HSE06+D3 run on BiTeI (P3m1) finished: net magnetic moment = 0.00 μB/atom